Al$_{4}$As$_{2}$GaN$_{3}$ (No. 1) by MS-PBEl -> alloy formation enthalpy from the C2 parent compounds Ga$_{5}$N$_{3}$As$_{2}$ and Al$_{5}$N$_{3}$As$_{2}$ 16.41 meV atom⁻¹
Al$_{3}$As$_{2}$Ga$_{2}$N$_{3}$ (No. 5) by vdW-DF-cx (remark: doubtful: it includes the strain energy of another functional's geometry) -> alloy formation enthalpy from the C2 parent compounds Ga$_{5}$N$_{3}$As$_{2}$ and Al$_{5}$N$_{3}$As$_{2}$ 36.18 meV atom⁻¹